compound  space group  system  theory  remark  result
Ba2PtGa  #160  (11-20) slab, 6.7 Å film  PBEsol  -  density of states N(E) averaged over approximately E_F ± 0.2 eV 1.135 states/eV per atom
Mn2Pt9Sn  #123  v_Pt[0] (site 2 of 4), 24-atom cell, from the pure elements  r2SCAN  -  defect formation enthalpy ΔH_f 1.53 eV
Zr2PbC MAX phase  -  (11-20) slab, 6.7 Å film  HSE06  -  density of states N(E) averaged over approximately E_F ± 0.2 eV 0.459 states/eV per atom
Y3GaO  Cmcm  -  HSE06  -  mean atomic volume 21.2 Å³ per atom
Mg2Ir2Si  #127  (100) slab, 6.1 Å film  TM  doubtful: it includes the strain energy of another functional's geometry  E_surf 2.20 J/m^2
BaSrSbI  #160  (11-20) slab, 9.8 Å film  MS1  -  E_vac − E_VBM 3.53 eV
Mg3Pd2Ag3  P-62m  (10-10) surface, 12.6 Å film  PBEsol  -  density of states N(E) averaged over approximately E_F ± 0.2 eV 0.308 states/eV per atom
WMoRuIr  Pmmm  neutral Ir vacancy, 32-atom cell  PBEsol  -  density of states N(E) averaged over approximately E_F ± 0.4 eV 0.780 states/eV per atom
La2Pt6PdB  #166  Ba_La, 1 in 8  r2SCAN  -  density of states N(E) averaged over approximately E_F ± 0.4 eV 0.497 states/eV per atom
ThAsS  #129  (100) slab, 7.9 Å film  HSEsol  -  theoretical min. direct gap 1.103 eV
AuPS2  #6  2D form, 3 layers  MS-PBEl  doubtful  E_vac − E_VBM 4.42 eV
AuAg12Sn6  #148  O_i[0], 38-atom cell, from the pure elements  r2SCAN+rVV10  doubtful: it includes the strain energy of another functional's geometry  defect formation enthalpy ΔH_f 0.26 eV